Computed values

MgSb2O6 in P42/mnm was studied in r2SCAN, where its ab-plane effective electron mass equals 0.33 m0 and its c-axis electron effective mass equals 0.29 m0.
Ca2 Cr1 Hf1 O6 in P2₁/c, monoclinic was studied in r2SCAN+U, where its electron effective mass at 19° from the normal to the bc plane equals 6.1 m0, its electron m* at 19° relative to the c axis equals 14 m0 and its effective mass of electrons along the crystallographic b axis equals 15 m0.
Ni2In-type strontium fluoride was studied in r2SCAN, where its ab-plane effective electron mass equals 0.68 m0 and its c-axis electron effective mass equals 0.35 m0.
Within r2SCAN+rVV10, Cs2 Mg3 S4 in Ibam, orthorhombic is found to have a c-axis electron effective mass of 0.46 m0, an effective mass of electrons along the crystallographic b axis of 0.50 m0 and an effective mass of electrons along the crystallographic a axis of 0.54 m0.
Mg4 Se5 Zn1 in R3m, rhombohedral was studied in r2SCAN+rVV10, where its ab-plane effective electron mass equals 0.17 m0 and its c-axis electron effective mass equals 0.36 m0.
Within r2SCAN+rVV10, C16H16O3 in P-1 is found to have an electron m* at 5° relative to [101̄] of 3.8 m0 and an electron m* at 20° relative to [101] of 27 m0.
Within r2SCAN, Ca3 Ga2 N4 in C2/m, monoclinic is found to have an electron m* at 13° relative to [101] of 0.21 m0 and an electron effective mass perpendicular to that direction of 0.43 m0.
Cl6 In2 Li1 Np1 in C2/m, monoclinic was studied in r2SCAN+rVV10, where its me* at 13° from a equals 1.1 m0, its effective mass of electrons along the crystallographic b axis equals 2.3 m0 and its me* (13° from c*) equals 6.1 m0.
La3 N5 O2 Ta2 in I4/mmm, tetragonal was studied in r2SCAN, where its ab-plane effective electron mass equals 0.14 m0.
Within r2SCAN+U, V(CO₃)₂ (vanadium(IV) carbonate) in I4̄2d, tetragonal is found to have an ab-plane effective electron mass of 1.3 m0 and a c-axis electron effective mass of 1.2 m0.
Within r2SCAN, Ca3 P6 Sc2 U1 in C2/m, monoclinic is found to have an effective mass of electrons along the crystallographic b axis of 4.9 m0, an electron m* at 4° relative to the c axis of 6.7 m0 and an electron effective mass at 4° from the normal to the bc plane of 7.2 m0.
Within r2SCAN, Cu1 F5 Rb2 in P4/mmm, tetragonal is found to have a c-axis electron effective mass of 1.0 m0.
B2 Co1 Cr1 O6 in R3̄, rhombohedral was studied in r2SCAN+U, where its ab-plane effective electron mass equals 3.3 m0 and its c-axis electron effective mass equals 2.4 m0.
Within r2SCAN+rVV10, Cs1 K1 P2 Pt1 in Cmcm, orthorhombic is found to have an effective mass of electrons along the crystallographic a axis of 0.51 m0, an effective mass of electrons along the crystallographic b axis of 1.5 m0 and a c-axis electron effective mass of 2.2 m0.
Mn2SnF6 in P-31m was studied in r2SCAN+U, where its ab-plane effective electron mass equals 0.78 m0 and its c-axis electron effective mass equals 0.67 m0.
Mn1 Mo1 Nb1 O6 in P4₂nm, tetragonal was studied in r2SCAN+U, where its ab-plane effective electron mass equals 1.9 m0 and its c-axis electron effective mass equals 32 m0.